Crystal & Case & Theory & Remark & Result \\
\hline
non-crystalline SiO$_{2}$ with 4.1 surface OH groups per square nanometer & reaction O-H* + MoO2Cl2 → O-MoO2Cl* + HCl at a full inhibitor layer of pivalic acid (bound by tBuCOOH + OH* → C5H9O2* + H2O; 2.8 per nm²), less one molecule per cell,, 10 Pa gas pressure, 1.45 nm² cell & transition-state theory on r2SCAN+rVV10 & not checked against measurements; one patch of a glass that a learned potential made; the slab has a lower form; with estimated vibrations & log10 of the net turnover frequency in s⁻¹ at 250 °C, neglecting competing reactions -1.0; log10 of the net turnover frequency in s⁻¹ at 400 °C, neglecting competing reactions -1.1; log10 of the net turnover frequency in s⁻¹ at 550 °C, neglecting competing reactions -1.0 \\
amorphous InGaZnO4 of low density (5.24 g/cm³) & O atom (neighbours Ga at 1.85 Å (which has 4 O), Zn at 1.98 Å (4 O), Zn at 2.00 Å (4 O), Zn at 2.29 Å (4 O); 2.15 Å from the defect) at an O vacancy (charge +2; the missing O was bonded to 1 Ga and 2 Zn; nearest metals Zn at 1.9 Å, Zn at 2.0 Å, Ga at 2.2 Å, Zn at 3.3 Å and Ga at 3.5 Å) & HSE06 on r2SCAN geometries & such values missed their lab check; a learned potential made the glass & oxygen-17 quadrupolar coupling C_Q -3.40 MHz; η (EFG) 0.62 \\